DFT results

GaAlP₂ in Pmc2₁
functional: r²SCAN
formation energy per atom: -0.63 eV atom⁻¹

La₂BrCl₅ in Pm
functional: PBE
remark: doubtful: it includes the strain energy of another functional's geometry
formation energy per atom: -2.40 eV atom⁻¹

TiTaW2 in P-3m1
functional: r²SCAN
formation energy per atom: -0.02 eV atom⁻¹

In₄Se₃S in C2/m
functional: LDA
remark: doubtful: it includes the strain energy of another functional's geometry
formation energy per atom: -0.50 eV atom⁻¹

Ti₃CN₂ in P2₁/m
functional: PW91
formation energy per atom: -1.69 eV atom⁻¹

Al₂Ga₂Sb₃Bi in Pmm2
functional: PBE+D3(BJ)
remark: doubtful: it includes the strain energy of another functional's geometry
formation energy per atom: -0.05 eV atom⁻¹

InGa₅Al₂Se₈ in P3m1
functional: PBE+D3(BJ)
formation energy per atom: -0.57 eV atom⁻¹

Co₂PdNi in Pmmm
functional: PBEsol
formation energy per atom: 0.06 eV atom⁻¹

MoReSe₄ in Cm, two-dimensional (2D) nanosheet, 1-layer
functional: LDA
remark: doubtful: it includes the strain energy of another functional's geometry
formation energy per atom: -0.39 eV atom⁻¹

Cr₂PAs in Pmn2₁
functional: PET-OMat-S (machine-learned potential)
formation energy per atom: -0.34 eV atom⁻¹

W₂SeTe₃ in Pm
functional: rev-vdW-DF2
formation energy per atom: -0.13 eV atom⁻¹

Ga₂TeSe in R3m, two-dimensional (2D) nanosheet, 1-layer
functional: vdW-DF2
remark: doubtful: it includes the strain energy of another functional's geometry
formation energy per atom: -0.36 eV atom⁻¹

Cd2HgS2Se in P3m1
functional: PBE
formation energy per atom: -0.45 eV atom⁻¹

1T-titanium(IV) selenide
functional: LDA
remark: doubtful: it includes the strain energy of another functional's geometry
formation energy per atom: -1.15 eV atom⁻¹

Fe2Co5 in C2/m
functional: r²SCAN
remark: doubtful: it includes the strain energy of another functional's geometry
formation energy per atom: -0.02 eV atom⁻¹

W₄S₃Se₂Te₃ in Pm
functional: vdW-DF-C09
formation energy per atom: -0.43 eV atom⁻¹

TiSn3O8 in R-3
functional: PBEsol
formation energy per atom: -2.00 eV atom⁻¹

Mo₄S₃Te₅ in Pm, two-dimensional (2D) nanosheet, 1-layer
functional: LDA
remark: doubtful: it includes the strain energy of another functional's geometry
formation energy per atom: -0.37 eV atom⁻¹

Al₂NP in R-3m
functional: PET-OMat-S (machine-learned potential)
formation energy per atom: -0.48 eV atom⁻¹

MoSeTe in P2₁/m, two-dimensional (2D) nanosheet, 1-layer
functional: LDA
remark: doubtful: it includes the strain energy of another functional's geometry
formation energy per atom: -0.38 eV atom⁻¹

InGaSe₂ in P-3m1, two-dimensional (2D) nanosheet, 1-layer
functional: LDA
remark: doubtful: it includes the strain energy of another functional's geometry
formation energy per atom: -0.45 eV atom⁻¹

pyrite palladium diselenide
functional: RPBE
remark: doubtful: it includes the strain energy of another functional's geometry
formation energy per atom: -0.09 eV atom⁻¹

aluminum trihydride in R-3c
functional: r2SCAN+D3(BJ)
remark: doubtful: it includes the strain energy of another functional's geometry
formation energy per atom: -0.07 eV atom⁻¹
observed: formation enthalpy = -11.4 kJ/mol (hexagonal, 298 K)

Mg₆Sb₃As in R-3m
functional: PET-OMat-S (machine-learned potential)
formation energy per atom: -0.29 eV atom⁻¹